Calculated properties

r2SCAN+rVV10 run on (0001)-oriented wurtzite Al0.67Sc0.33N sandwiched between bottom Mo(110) and top W(110) in short circuit, 8 cation planes thick, ordered alloy with zigzag chains of the rarer cation, bcc Mo and bcc W strained to fit the film, abrupt single-domain model, polarized away from the top interface, at the interface that the polarization points toward (remark: not checked against measurements) finished: areal density of Al(film)–Mo(electrode) contacts = 19.3 per nm², closest Al(film)···Mo(electrode) contact = 2.74 Å, mean contact distance d(Al_film–Mo_electrode) = 2.99 Å, areal density of Sc(film)–Mo(electrode) contacts = 15.7 per nm², closest Sc(film)···Mo(electrode) contact = 2.76 Å, mean contact distance d(Sc_film–Mo_electrode) = 3.43 Å